Computed values

| Formula | Symmetry | Functional | Result |
|---|---|---|---|
| Ba2PbSrO4 | P4/mmm, tetragonal | SevenNet-l3i5 (machine-learned potential) | G_Hill 39.01 GPa; Young's modulus (Voigt–Reuss–Hill average) 99.58 GPa; maximum phonon frequency at Γ (simulation cell) 252.6 cm^-1; polycrystalline Poisson's ratio ν (Hill average) 0.276; longitudinal wave speed c_L in a polycrystal 4.398 km s⁻¹; v_t (polycrystal) 2.445 km s⁻¹ |
| HfAu2Mg | P4/mmm, tetragonal | SevenNet-l3i5 (machine-learned potential) | G_Hill 18.53 GPa; Young's modulus (Voigt–Reuss–Hill average) 52.46 GPa; C11 108.6 GPa; C12 93.94 GPa; C13 101.1 GPa; C33 146.7 GPa |